Simulation summary

Formula  System  Method  Remark  Segregation energy from its most stable site in bulk Mo (negative if bound) [eV]
interstitial N at the asymmetric 52.2° grain boundary (3 -4 0)/(2 -11 10) (Σ75) in bcc Mo  site ranked 104 of 147 from the most stable by a learned potential, 0.67 solute atoms per nm²  RPBE  not checked against measurements  -0.61
Cl diffusion along the coincidence interface of Mo(001) with TiN(001)  8:9 heterointerface supercell, azimuthal angle 45°, misfit strain of -0.7% and -0.7% accommodated in TiN  r²SCAN  this method missed its lab check; an idealized interface  -3.34